Computed values

* Rh3Mo2 (P-3m1, #164): WC density of states within about 0.2 eV of the Fermi level 1.314 states/eV per atom
* ordered Ga1.5Al0.5NAs (Cmm2, #35), +2% biaxial (001) strain at constant perpendicular cell length: DFT (PBEsol) density of states within about 0.2 eV of the Fermi level 0.120 states/eV per atom, energy relative to the unstrained cell 8.944 meV/atom, mean in-plane stress, positive in tension 4.351 GPa
* TcW3 (Pm-3n, #223): DFT (PBE) density of states within about 0.2 eV of the Fermi level 0.892 states/eV per atom
* ordered NiSe0.5S0.5 (P-6m2, #187): DFT (r2SCAN) density of states within about 0.2 eV of the Fermi level 0.640 states/eV per atom, mean Fermi velocity 3.582 10⁵ m/s, shear modulus (Hill average) 12.13 GPa, Young's modulus (Hill average) 35.33 GPa, elastic constant C11 172.9 GPa, elastic constant C12 135.6 GPa
* WNbSSe3 (P3m1, #156), -3% (0001) biaxial strain: GFN1-xTB (tight binding) density of states within about 0.2 eV of the Fermi level 0.823 states/eV per atom, energy relative to the unstrained cell 14.38 meV/atom, mean in-plane stress, positive in tension -4.133 GPa
* PtIr2CoSi4 (Pm): DFT (PBEsol) density of states within about 0.2 eV of the Fermi level 0.265 states/eV per atom
* 1T-TiTe2: r²SCAN+D3(BJ) density of states within about 0.2 eV of the Fermi level 0.418 states/eV per atom, mean Fermi velocity 4.054 10⁵ m/s
* rock-salt HfC (Fm-3m), +3.38% shear strain between [001] and [110]: DFT (r2SCAN) density of states within about 0.2 eV of the Fermi level 0.124 states/eV per atom, energy relative to the unstrained cell 8.547 meV/atom, shear stress 6.485 GPa
* CdGePSb (R3m, #160): DFT (PBEsol) density of states within about 0.2 eV of the Fermi level 0.520 states/eV per atom, mean Fermi velocity 3.703 10⁵ m/s
* Hf2TiSe6, sheet, +1% uniaxial strain along a shortest lattice vector: DFT (PBEsol) density of states within about 0.2 eV of the Fermi level 0.195 states/eV per atom, energy relative to the unstrained cell 0.553 meV/atom, uniaxial stress, positive in tension 0.597 N/m
* SbVAs2F2 (P-6m2, #187): rev-vdW-DF2 density of states within about 0.2 eV of the Fermi level 0.544 states/eV per atom
* cubic Laves phase Rh2Sr: DFT (r2SCAN) density of states within about 0.2 eV of the Fermi level 1.035 states/eV per atom
* NiTiCa2O6 (P4/mmm, #123): DFT (PBEsol) (remark: doubtful) density of states within about 0.2 eV of the Fermi level 0.391 states/eV per atom
* Co4HfSc (F-43m, #216): DFT (PBEsol) density of states within about 0.2 eV of the Fermi level 1.114 states/eV per atom
* TiOHCl (Pmm2), +0.8% biaxial strain in the (001) plane: DFT (PBEsol) density of states within about 0.2 eV of the Fermi level 0.418 states/eV per atom, mean Fermi velocity 2.240 10⁵ m/s, spin polarisation near the Fermi level -5.53 %, largest spin moment on one atom 0.867 μB, energy relative to the unstrained cell 0.604 meV/atom, mean in-plane stress, positive in tension 1.220 GPa
* BaSrPb2O6 (P4/mmm): DFT (PBEsol) density of states within about 0.2 eV of the Fermi level 0.267 states/eV per atom